Calculated properties

[PBE+D3(BJ)] CrO₃ in Ama2, (010) plane strained biaxially by +1.6%: energy relative to the unstrained cell = 1.023 meV/atom, mean in-plane stress, positive in tension = 0.884 GPa
[DFT (PBE)] quartz (SiO₂) in P3₂21, -2.4% [0001] uniaxial strain: energy relative to the unstrained cell = 2.431 meV/atom, uniaxial stress, positive in tension = -2.136 GPa
[DFT (PBEsol)] Na4TiP2O9 in Cmme, -1% uniaxial strain along [001]: energy relative to the unstrained cell = 0.314 meV/atom, uniaxial stress, positive in tension = -0.790 GPa
[PET-OMAD-S (machine-learned potential)] Sc₃TiN₄ in Pm-3m, (110) plane strained biaxially by +0.75%: energy relative to the unstrained cell = 2.027 meV/atom, mean in-plane stress, positive in tension = 4.004 GPa
[SevenNet-l3i5 (machine-learned potential)] MnPtNi₆ in Fm-3m, +1.5% [001] uniaxial strain, lateral dimensions fixed: energy relative to the unstrained cell = 2.033 meV/atom, uniaxial stress, positive in tension = 3.704 GPa
[EAM (force field)] Pt₃Pd₅ in Cmm2, +2% (001) biaxial strain, out-of-plane dimension fixed: energy relative to the unstrained cell = 19.06 meV/atom, mean in-plane stress, positive in tension = 9.647 GPa
[rigid-ion Morse (force field)] MgZnSiO₄ in Imma, -2.4% [010] uniaxial strain: energy relative to the unstrained cell = 4.832 meV/atom, uniaxial stress, positive in tension = -6.889 GPa
[PET-OMat-S+D3(BJ) (machine-learned potential)] Ga5AlN6 in P3m1, -1.5% biaxial strain in the (0001) plane, other dimensions held: energy relative to the unstrained cell = 7.521 meV/atom, mean in-plane stress, positive in tension = -7.411 GPa
[EAM (force field)] epsilon-Fe, +1.5% [11-20] uniaxial strain: energy relative to the unstrained cell = 0.368 meV/atom, uniaxial stress, positive in tension = 0.747 GPa
[DFT (PBE)] SnPbSeTe in P4/mmm, +3% uniaxial strain along [001], other dimensions held: energy relative to the unstrained cell = 8.873 meV/atom, uniaxial stress, positive in tension = 2.804 GPa
[MACE-MPA-0 (machine-learned potential)] Pt4Pd in C2/m, -1% biaxial strain in the (001) plane: energy relative to the unstrained cell = 2.264 meV/atom, mean in-plane stress, positive in tension = -2.339 GPa
[MACE-MPA-0 (machine-learned potential)] ordered Ba₀.₅Sr₀.₅ZrO₃ in Cmcm, (001) plane strained biaxially by +1.6%: energy relative to the unstrained cell = 6.603 meV/atom, mean in-plane stress, positive in tension = 4.402 GPa
[DFT-LDA] ordered Al₀.₅In₀.₂₅Ga₀.₂₅Te₀.₂₅Se₀.₇₅, isolated sheet, isotropic in-plane strain of +1%: energy relative to the unstrained cell = 1.697 meV/atom, mean in-plane stress, positive in tension = 0.834 N/m
[PET-OMAD-S (machine-learned potential)] HfTi3O8 in P2, +2.25% biaxial strain in the (001) plane, other dimensions held: energy relative to the unstrained cell = 14.49 meV/atom, mean in-plane stress, positive in tension = 9.221 GPa
[Vashishta (force field)] 4H-SiC, (0001) plane strained biaxially by +0.75%: energy relative to the unstrained cell = 1.654 meV/atom, mean in-plane stress, positive in tension = 3.335 GPa
[PET-MAD-S 1.6 (machine-learned potential)] RhGe in Pm-3m, +2.25% shear strain between [110] and [001]: energy relative to the unstrained cell = 0.550 meV/atom, shear stress = 0.621 GPa
[SevenNet-l3i5 (machine-learned potential)] Ti₃Ni₃Ga₂B in Amm2, (001) plane strained biaxially by -1% (remark: doubtful: it relaxed to a cell whose proportions differ from the given one's by over 8%): energy relative to the unstrained cell = 1.219 meV/atom, mean in-plane stress, positive in tension = -1.478 GPa
[DFT (PBE)] ordered Hf₀.₅Zr₀.₅O₂ in P-4m2, (001) plane strained biaxially by -0.75%: energy relative to the unstrained cell = 2.257 meV/atom, mean in-plane stress, positive in tension = -4.313 GPa
[PET-OMAD-S (machine-learned potential)] CdSb in Pbca, (001) plane strained biaxially by +1%: energy relative to the unstrained cell = 1.399 meV/atom, mean in-plane stress, positive in tension = 0.771 GPa
[DFT (PBE)] InGaPAs in R3m, -1% biaxial strain in the (0001) plane: energy relative to the unstrained cell = 2.235 meV/atom, mean in-plane stress, positive in tension = -1.382 GPa
[optB88-vdW] trigonal Se, +1.6% [11-20] uniaxial strain, lateral dimensions fixed: energy relative to the unstrained cell = 0.639 meV/atom, uniaxial stress, positive in tension = 0.469 GPa
[DFT (PBEsol)] Ag2TaNbO6 in R3, +3% biaxial strain in the (0001) plane: energy relative to the unstrained cell = 14.45 meV/atom, mean in-plane stress, positive in tension = 6.286 GPa
[DFT (PBE)] MgGa₂GeN₄ in I-4, +1.5% (001) biaxial strain, out-of-plane dimension fixed: energy relative to the unstrained cell = 5.365 meV/atom, mean in-plane stress, positive in tension = 4.672 GPa
[PET-MAD-S 1.6 (machine-learned potential)] Zn₆CN₂Te in Pmn2₁, (100) plane strained biaxially by +2.4%: energy relative to the unstrained cell = 5.021 meV/atom, mean in-plane stress, positive in tension = 1.889 GPa